Simulation summary

monoclinic HfO2 [P21/c], Nb on Hf's site next to a vacancy of O, in its lowest form at each charge
functional: HSE06
remark: not checked against measurements
shift of the defect formation energy on -1.5% hydrostatic volume change, q = +1, Fermi level pinned at the valence band maximum: -88 meV
shift of the defect formation energy on +1.5% hydrostatic volume change, q = +1, Fermi level pinned at the valence band maximum: 62 meV
strain-induced shift in formation energy under -2% in-plane biaxial strain on (001), q = +1, E_F = E_VBM: -313 meV
strain-induced shift in formation energy under +2% in-plane biaxial strain on (001), q = +1, E_F = E_VBM: 136 meV
formation energy relative to the unstrained crystal at -1% strain under [100] uniaxial stress, charge +1, Fermi energy at the valence band edge: -58 meV
formation energy relative to the unstrained crystal at +1% strain under [100] uniaxial stress, charge +1, Fermi energy at the valence band edge: 51 meV

cassiterite (tin(IV) oxide), Cr replacing Sn, in its lowest form at each charge
functional: HSE06
remark: the supercell may bias an open shell's anisotropy; not checked against measurements
shift of the defect formation energy on -1.5% hydrostatic volume change, q = -1, Fermi level pinned at the valence band maximum: -78 meV
shift of the defect formation energy on +1.5% hydrostatic volume change, q = -1, Fermi level pinned at the valence band maximum: 72 meV
strain-induced shift in formation energy under -2% in-plane biaxial strain on (001), q = -1, E_F = E_VBM: -96 meV
strain-induced shift in formation energy under +2% in-plane biaxial strain on (001), q = -1, E_F = E_VBM: 77 meV
formation energy relative to the unstrained crystal at -1% strain under [100] uniaxial stress, charge -1, Fermi energy at the valence band edge: -7 meV
formation energy relative to the unstrained crystal at +1% strain under [100] uniaxial stress, charge -1, Fermi energy at the valence band edge: 11 meV

4H-carborundum [P63mc], Al replacing Si adjacent to O replacing C, in its lowest form at each charge
functional: HSE06
remark: not checked against measurements
ΔE^f (q = 0, hydrostatic, ΔV/V_0 = -1.5%): 92 meV
ΔE^f (q = 0, hydrostatic, ΔV/V_0 = +1.5%): -94 meV
E_form(ε_biax = -2%) − E_form(ε_biax = 0), (001) plane, q = 0: 242 meV
E_form(ε_biax = +2%) − E_form(ε_biax = 0), (001) plane, q = 0: -325 meV
strain-induced shift in formation energy for the lowest-energy defect orientation, uniaxial stress along [100], -1% strain, q = 0: -3 meV
strain-induced shift in formation energy for the lowest-energy defect orientation, uniaxial stress along [100], +1% strain, q = 0: -119 meV

β-trisilicon tetranitride, Al replacing Si adjacent to Mg replacing Si, in its lowest form at each charge
functional: HSE06
remark: the supercell may bias an open shell's anisotropy; not checked against measurements
ΔE^f (q = 0, hydrostatic, ΔV/V_0 = -1.5%): 258 meV
ΔE^f (q = 0, hydrostatic, ΔV/V_0 = +1.5%): -270 meV
E_form(ε_biax = -2%) − E_form(ε_biax = 0), (001) plane, q = 0: 636 meV
E_form(ε_biax = +2%) − E_form(ε_biax = 0), (001) plane, q = 0: -822 meV
strain-induced shift in formation energy for the lowest-energy defect orientation, uniaxial stress along [100], -1% strain, q = 0: 38 meV
strain-induced shift in formation energy for the lowest-energy defect orientation, uniaxial stress along [100], +1% strain, q = 0: -212 meV

A-lanthanum sesquioxide, Si replacing La adjacent to Sr replacing La, in its lowest form at each charge
functional: HSE06
remark: not checked against measurements
shift of the defect formation energy on -1.5% hydrostatic volume change, q = -2, Fermi level pinned at the valence band maximum: 86 meV
shift of the defect formation energy on +1.5% hydrostatic volume change, q = -2, Fermi level pinned at the valence band maximum: -115 meV
strain-induced shift in formation energy under -2% in-plane biaxial strain on (001), q = -2, E_F = E_VBM: 13 meV
strain-induced shift in formation energy under +2% in-plane biaxial strain on (001), q = -2, E_F = E_VBM: -427 meV
change in defect formation energy at -1% strain under uniaxial stress along [100] for charge state -2, most favorable orientation, Fermi level at the VBM: -67 meV
change in defect formation energy at +1% strain under uniaxial stress along [100] for charge state -2, most favorable orientation, Fermi level at the VBM: -64 meV

m-zirconium(IV) oxide, C replacing O adjacent to La replacing Zr, in its lowest form at each charge
functional: HSE06
remark: the supercell may bias an open shell's anisotropy; not checked against measurements
ΔE^f (q = 0, hydrostatic, ΔV/V_0 = -1.5%): 340 meV
ΔE^f (q = 0, hydrostatic, ΔV/V_0 = +1.5%): -372 meV
E_form(ε_biax = +2%) − E_form(ε_biax = 0), (001) plane, q = 0: -492 meV
change in defect formation energy at -1% strain under uniaxial stress along [100], charge state 0: 64 meV
change in defect formation energy at +1% strain under uniaxial stress along [100], charge state 0: -78 meV

magnesium monoxide (MgO) [Fm-3m], N replacing O adjacent to Ti replacing Mg, in its lowest form at each charge
functional: HSE06
remark: the supercell may bias an open shell's anisotropy; not checked against measurements
shift of the defect formation energy on -1.5% hydrostatic volume change, q = -1, Fermi level pinned at the valence band maximum: 128 meV
shift of the defect formation energy on +1.5% hydrostatic volume change, q = -1, Fermi level pinned at the valence band maximum: -124 meV
strain-induced change in formation energy of the defect in charge state -1 with the Fermi level at the valence band maximum, most favourable orientation, (001) biaxial strain of -2%: 154 meV
strain-induced change in formation energy of the defect in charge state -1 with the Fermi level at the valence band maximum, most favourable orientation, (001) biaxial strain of +2%: -270 meV
change in defect formation energy at -1% strain under uniaxial stress along [110] for charge state -1, most favorable orientation, Fermi level at the VBM: 13 meV
change in defect formation energy at +1% strain under uniaxial stress along [110] for charge state -1, most favorable orientation, Fermi level at the VBM: -107 meV

α-quartz silicon(IV) oxide, C replacing O adjacent to Ga replacing Si, in its lowest form at each charge
functional: HSE06
remark: the supercell may bias an open shell's anisotropy; not checked against measurements
ΔE^f (q = 0, hydrostatic, ΔV/V_0 = -1.5%): -15 meV
ΔE^f (q = 0, hydrostatic, ΔV/V_0 = +1.5%): 30 meV
E_form(ε_biax = -2%) − E_form(ε_biax = 0), (001) plane, q = 0: -220 meV
E_form(ε_biax = +2%) − E_form(ε_biax = 0), (001) plane, q = 0: 328 meV
strain-induced shift in formation energy for the lowest-energy defect orientation, uniaxial stress along [100], -1% strain, q = 0: -149 meV
strain-induced shift in formation energy for the lowest-energy defect orientation, uniaxial stress along [100], +1% strain, q = 0: -24 meV

zinc-blende ZnSe [F-43m], P on Se's site, in its lowest form at each charge
functional: HSE06
remark: not checked against measurements
shift of the defect formation energy on -1.5% hydrostatic volume change, q = +1, Fermi level pinned at the valence band maximum: 96 meV
shift of the defect formation energy on +1.5% hydrostatic volume change, q = +1, Fermi level pinned at the valence band maximum: -100 meV
strain-induced change in formation energy of the defect in charge state +1 with the Fermi level at the valence band maximum, most favourable orientation, (001) biaxial strain of -2%: -8 meV
strain-induced change in formation energy of the defect in charge state +1 with the Fermi level at the valence band maximum, most favourable orientation, (001) biaxial strain of +2%: -99 meV
change in defect formation energy at -1% strain under uniaxial stress along [110] for charge state +1, most favorable orientation, Fermi level at the VBM: 5 meV
change in defect formation energy at +1% strain under uniaxial stress along [110] for charge state +1, most favorable orientation, Fermi level at the VBM: -31 meV

sapphire (aluminum(III) oxide), Hf replacing Al adjacent to Zn replacing Al, in its lowest form at each charge
functional: HSE06
remark: not checked against measurements
ΔE^f (q = 0, hydrostatic, ΔV/V_0 = -1.5%): 384 meV
ΔE^f (q = 0, hydrostatic, ΔV/V_0 = +1.5%): -372 meV
E_form(ε_biax = -2%) − E_form(ε_biax = 0), (001) plane, q = 0: 914 meV
E_form(ε_biax = +2%) − E_form(ε_biax = 0), (001) plane, q = 0: -862 meV
strain-induced shift in formation energy for the lowest-energy defect orientation, uniaxial stress along [100], -1% strain, q = 0: 156 meV
strain-induced shift in formation energy for the lowest-energy defect orientation, uniaxial stress along [100], +1% strain, q = 0: -155 meV

beta-gallium sesquioxide, Be replacing Ga adjacent to Zn replacing Ga, in its lowest form at each charge
functional: HSE06
remark: not checked against measurements
ΔE^f (q = 0, hydrostatic, ΔV/V_0 = -1.5%): 11 meV
ΔE^f (q = 0, hydrostatic, ΔV/V_0 = +1.5%): -23 meV
E_form(ε_biax = -2%) − E_form(ε_biax = 0), (001) plane, q = 0: 42 meV
E_form(ε_biax = +2%) − E_form(ε_biax = 0), (001) plane, q = 0: -128 meV
change in defect formation energy at -1% strain under uniaxial stress along [100], charge state 0: 22 meV
change in defect formation energy at +1% strain under uniaxial stress along [100], charge state 0: -32 meV

α-quartz GeO2 [P3121], P on Ge's site next to a vacancy of Ge, in its lowest form at each charge
functional: HSE06
remark: depends on the cell's size; not checked against measurements
shift of the defect formation energy on -1.5% hydrostatic volume change, q = -1, Fermi level pinned at the valence band maximum: -140 meV
shift of the defect formation energy on +1.5% hydrostatic volume change, q = -1, Fermi level pinned at the valence band maximum: 137 meV
strain-induced shift in formation energy under -2% in-plane biaxial strain on (001), q = -1, E_F = E_VBM: -394 meV
strain-induced shift in formation energy under +2% in-plane biaxial strain on (001), q = -1, E_F = E_VBM: 362 meV
change in defect formation energy at -1% strain under uniaxial stress along [100] for charge state -1, most favorable orientation, Fermi level at the VBM: -169 meV
change in defect formation energy at +1% strain under uniaxial stress along [100] for charge state -1, most favorable orientation, Fermi level at the VBM: -50 meV

hafnium zirconate (HfZrO4) [Pc], La replacing Zr adjacent to an O monovacancy, an ordered alloy, in its lowest form at each charge
functional: HSE06
remark: not checked against measurements
shift of the defect formation energy on -1.5% hydrostatic volume change, q = -1, Fermi level pinned at the valence band maximum: 192 meV
shift of the defect formation energy on +1.5% hydrostatic volume change, q = -1, Fermi level pinned at the valence band maximum: -188 meV
strain-induced shift in formation energy under -2% in-plane biaxial strain on (001), q = -1, E_F = E_VBM: 312 meV
strain-induced shift in formation energy under +2% in-plane biaxial strain on (001), q = -1, E_F = E_VBM: -313 meV
formation energy relative to the unstrained crystal at -1% strain under [100] uniaxial stress, charge -1, Fermi energy at the valence band edge: 20 meV
formation energy relative to the unstrained crystal at +1% strain under [100] uniaxial stress, charge -1, Fermi energy at the valence band edge: -23 meV

zircon-type hafnium(IV) silicate, N replacing O adjacent to an O monovacancy, in its lowest form at each charge
functional: HSE06
remark: not checked against measurements
shift of the defect formation energy on -1.5% hydrostatic volume change, q = -1, Fermi level pinned at the valence band maximum: -19 meV
shift of the defect formation energy on +1.5% hydrostatic volume change, q = -1, Fermi level pinned at the valence band maximum: 4 meV
strain-induced shift in formation energy under -2% in-plane biaxial strain on (001), q = -1, E_F = E_VBM: -34 meV
strain-induced shift in formation energy under +2% in-plane biaxial strain on (001), q = -1, E_F = E_VBM: -61 meV
change in defect formation energy at -1% strain under uniaxial stress along [100] for charge state -1, most favorable orientation, Fermi level at the VBM: -12 meV
change in defect formation energy at +1% strain under uniaxial stress along [100] for charge state -1, most favorable orientation, Fermi level at the VBM: -14 meV

hexagonal gallium mononitride, Sc replacing Ga adjacent to a N interstitial, in its lowest form at each charge
functional: HSE06
remark: not checked against measurements
shift of the defect formation energy on -1.5% hydrostatic volume change, q = -1, Fermi level pinned at the valence band maximum: 312 meV
shift of the defect formation energy on +1.5% hydrostatic volume change, q = -1, Fermi level pinned at the valence band maximum: -304 meV
strain-induced shift in formation energy under +2% in-plane biaxial strain on (001), q = -1, E_F = E_VBM: -918 meV
change in defect formation energy at -1% strain under uniaxial stress along [100] for charge state -1, most favorable orientation, Fermi level at the VBM: 34 meV
change in defect formation energy at +1% strain under uniaxial stress along [100] for charge state -1, most favorable orientation, Fermi level at the VBM: -240 meV

diamond cubic elemental silicon, substitutional Ag dopant adjacent to a H interstitial, in its lowest form at each charge
functional: HSE06
shift of the defect formation energy on -1.5% hydrostatic volume change, q = -1, Fermi level pinned at the valence band maximum: 83 meV
strain-induced change in formation energy of the defect in charge state -1 with the Fermi level at the valence band maximum, most favourable orientation, (001) biaxial strain of -2%: 2 meV
change in defect formation energy at -1% strain under uniaxial stress along [110] for charge state -1, most favorable orientation, Fermi level at the VBM: -102 meV
change in defect formation energy at +1% strain under uniaxial stress along [110] for charge state -1, most favorable orientation, Fermi level at the VBM: -124 meV

zinc-blende ZnS [F-43m], Au on Zn's site, in its lowest form at each charge
functional: HSE06
remark: not checked against measurements
ΔE^f (q = 0, hydrostatic, ΔV/V_0 = -1.5%): 38 meV
ΔE^f (q = 0, hydrostatic, ΔV/V_0 = +1.5%): -36 meV
formation energy shift for q = 0 under -2% in-plane biaxial strain on (001), energetically preferred orientation: -25 meV
formation energy shift for q = 0 under +2% in-plane biaxial strain on (001), energetically preferred orientation: -157 meV
strain-induced shift in formation energy for the lowest-energy defect orientation, uniaxial stress along [110], -1% strain, q = 0: -14 meV
strain-induced shift in formation energy for the lowest-energy defect orientation, uniaxial stress along [110], +1% strain, q = 0: -47 meV